First-principles data

| formula | space group | system | theory | remark | result |
|---|---|---|---|---|---|
| Sc5Pd4Al | P4/mmm | (110) surface, 7.0 Å film | r²SCAN | - | density of states within about 0.2 eV of the Fermi level 0.678 states/eV per atom |
| Ag8 Au2 In1(001) surface | C2/m | 6.2 Å thick layer | HSE | - | density of states within about 0.2 eV of the Fermi level 0.290 states/eV per atom |
| S3 Sr4(10-11) surface | R-3m | 3.6 Å thick layer | rev-vdW-DF2 | - | density of states within about 0.2 eV of the Fermi level 0.441 states/eV per atom |
| BaIrGe | P4/nmm | (100) surface, 4.2 Å film | r²SCAN | doubtful | density of states within about 0.2 eV of the Fermi level 0.875 states/eV per atom |
| Ge1 Ir1 La1 | - | (001)-oriented film, ~10 Å thick, indexed on the ordered crystal's axes | GGA-PBEsol | - | density of states within about 0.2 eV of the Fermi level 0.601 states/eV per atom |
| Co1 W1(10-10) surface | R-3m | 3.9 Å thick layer | GGA-PBEsol | - | density of states within about 0.2 eV of the Fermi level 1.179 states/eV per atom; spin polarisation near the Fermi level -13.91 %; largest spin moment on one atom 0.937 μB |
| HfZr4CN4 | Imm2 | - | optPBE-vdW | - | density of states within about 0.2 eV of the Fermi level 0.322 states/eV per atom |
| Sc3 Se1(001) surface | Cmcm | 12.7 Å thick layer | r²SCAN | - | density of states within about 0.2 eV of the Fermi level 1.135 states/eV per atom |